Simulation summary

When B/Rh(211) adlayer system with atomic B (slab area 1.07 × 10⁻¹⁴ cm² per cell) is calculated with rev-vdW-DF2 (remark: the surface itself rearranges; lies above a mixture of thinner and denser layers in rev-vdW-DF2), the mean formation energy per adsorbate (5.6 per nm², against BH3(g) and H2(g)) is -1.93 eV and the mean formation energy per adsorbate (11.2 per nm², against BH3(g) and H2(g)) is -1.79 eV.
We ran optB88-vdW//rev-vdW-DF2 on an adlayer of CH on Si-terminated C54-TiSi2(111) (1.36 nm² cell) (remark: not checked against measurements; lies above a mixture of thinner and denser layers in rev-vdW-DF2) and found that its mean formation energy per adsorbate (6.6 per nm², against CH4(g) and H2(g)) is 1.26 eV.
When an adlayer of CHC on Ni/Si-terminated NiSi(111) (1.16 nm² cell) is calculated with r2SCAN+rVV10//rev-vdW-DF2 (remark: not checked against measurements; the surface itself rearranges), the mean formation energy per adsorbate (2.6 per nm², against CH4(g) and H2(g)) is 3.01 eV, the mean formation energy per adsorbate (4.3 per nm², against CH4(g) and H2(g)) is 3.22 eV, the mean formation energy per adsorbate (5.2 per nm², against CH4(g) and H2(g)) is 3.34 eV, the mean formation energy per adsorbate (6.0 per nm², against CH4(g) and H2(g)) is 3.45 eV, the mean formation energy per adsorbate (6.9 per nm², against CH4(g) and H2(g)) is 3.59 eV and the mean formation energy per adsorbate (9.5 per nm², against CH4(g) and H2(g)) is 3.93 eV.
When a layer of adsorbed CHC on the Si-terminated IrSi(011) slab (axes labelled so that b < a < c) (slab area 1.57 × 10⁻¹⁴ cm² per cell) is calculated with RPBE//rev-vdW-DF2 (remark: not checked against measurements; lies above a mixture of thinner and denser layers in rev-vdW-DF2), the mean formation energy per adsorbate (8.9 per nm², against CH4(g) and H2(g)) is 4.35 eV.
When Al3Sc(111) slab with Al/Sc termination and a NH adsorbate layer (slab area 1.16 × 10⁻¹⁴ cm² per cell) is calculated with r2SCAN+rVV10//rev-vdW-DF2 (remark: not checked against measurements), the mean formation energy per adsorbate (0.9 per nm², against NH3(g) and H2(g)) is -1.23 eV, the mean formation energy per adsorbate (3.4 per nm², against NH3(g) and H2(g)) is -1.40 eV, the mean formation energy per adsorbate (5.2 per nm², against NH3(g) and H2(g)) is -1.32 eV, the mean formation energy per adsorbate (6.9 per nm², against NH3(g) and H2(g)) is -1.31 eV and the mean formation energy per adsorbate (10.3 per nm², against NH3(g) and H2(g)) is -1.26 eV.
When CoSi(100) slab with Co/Si termination and a CN adsorbate layer (slab area 1.17 × 10⁻¹⁴ cm² per cell) is calculated with r2SCAN+rVV10//rev-vdW-DF2 (remark: not checked against measurements; the surface itself rearranges; the slab's lower magnetic state isn't used), the mean formation energy per adsorbate (8.5 per nm², against CH4(g), NH3(g) and H2(g)) is 2.84 eV.
We ran rev-vdW-DF2 on an adlayer of MoCp on Mo/Si-terminated tetragonal MoSi2(110) (slab area 1.61 × 10⁻¹⁴ cm² per cell) (remark: not checked against measurements; lies above a mixture of thinner and denser layers in rev-vdW-DF2) and found that its mean formation energy per adsorbate (1.2 per nm², against Mo(s), CH4(g) and H2(g)) is 4.74 eV and its mean formation energy per adsorbate (3.1 per nm², against Mo(s), CH4(g) and H2(g)) is 4.94 eV.
When an adlayer of CN on Mo(321) (1.11 nm² cell) is calculated with rev-vdW-DF2 (remark: the surface itself rearranges; a forced packing, past saturation), the mean formation energy per adsorbate (11.7 per nm², against CH4(g), NH3(g) and H2(g)) is 1.41 eV and the mean formation energy per adsorbate (12.6 per nm², against CH4(g), NH3(g) and H2(g)) is 1.60 eV.
We ran optB88-vdW//rev-vdW-DF2 on HCOO adlayer on the Ru(0001) surface (slab area 1.02 × 10⁻¹⁴ cm² per cell) (remark: lies above a mixture of thinner and denser layers in rev-vdW-DF2) and found that its mean formation energy per adsorbate (2.9 per nm², against H2O(g), CH4(g) and H2(g)) is 0.44 eV and its mean formation energy per adsorbate (3.9 per nm², against H2O(g), CH4(g) and H2(g)) is 0.42 eV.
We ran RPBE//rev-vdW-DF2 on Si adatom layer on Si-terminated TaSi2(10-12) (slab area 1.53 × 10⁻¹⁴ cm² per cell) (remark: not checked against measurements; the surface itself rearranges) and found that its mean formation energy per adsorbate (11.8 per nm², against SiH4(g) and H2(g)) is 0.04 eV.
When C2H5 adlayer on the Ir(111) surface (slab area 1.03 × 10⁻¹⁴ cm² per cell) is calculated with RPBE//rev-vdW-DF2, the mean formation energy per adsorbate (6.8 per nm², against CH4(g) and H2(g)) is 2.11 eV, the mean formation energy per adsorbate (7.8 per nm², against CH4(g) and H2(g)) is 2.38 eV and the mean formation energy per adsorbate (8.7 per nm², against CH4(g) and H2(g)) is 2.72 eV.
We ran RPBE//rev-vdW-DF2 on an adlayer of HfCp on Hf/N-terminated HfN(100) (slab area 1.03 × 10⁻¹⁴ cm² per cell) (remark: not checked against measurements; lies above a mixture of thinner and denser layers in rev-vdW-DF2) and found that its mean formation energy per adsorbate (1.9 per nm², against Hf(s), CH4(g) and H2(g)) is 6.12 eV and its mean formation energy per adsorbate (2.9 per nm², against Hf(s), CH4(g) and H2(g)) is 5.93 eV.